{"formula": "C2HfTa", "sg": "R3m, no. 160", "xc": "HSE06 hybrid DFT", "electronic density of states near the Fermi level (within about 0.2 eV) [states/eV per atom]": 0.348, "Fermi-surface average of v_F [10⁵ m/s]": 5.003}
{"formula": "ordered Si0.25Ge0.75O2", "sg": "P-4, no. 81", "case": "+2.4% isotropic strain within the (001) plane", "xc": "GGA-PBEsol", "remark": "without LO-TO splitting", "highest-frequency Γ mode without LO–TO splitting [1/cm]": 1004}
{"formula": "Br6Rb2Se", "sg": "Fm-3m, no. 225", "case": "with the lattice vectors of Rb2SeCl6", "xc": "HSEsol", "calculated lowest direct bandgap [eV]": 2.629}
{"formula": "Cu6SSe7SnW", "sg": "R3m, no. 160", "xc": "r2SCAN meta-GGA", "volume per atom [Å³ per atom]": 22}
{"formula": "NaAgGa2Te4", "sg": "I-4", "case": "-0.75% biaxial strain in the (001) plane", "xc": "GGA-PBEsol", "energy relative to the unstrained structure [meV/atom]": 0.339, "average of the two in-plane principal stresses (tension taken as positive) [GPa]": -0.231}
{"formula": "ordered SrAg3Al0.5Ga1.5", "sg": "P-6m2, no. 187", "xc": "GGA-PBEsol", "volume per atom [Å³ per atom]": 20}
{"formula": "K2NiO2Sr2Te2", "sg": "I4/mmm, no. 139", "xc": "r2SCAN meta-GGA", "remark": "not the ground state", "magnetization M [μB per atom]": 0.2}
{"formula": "SrPbHf2S6", "sg": "Imm2", "xc": "MACE-MPA-0 (machine-learned potential)", "maximum phonon frequency at Γ (simulation cell) [1/cm]": 400.5}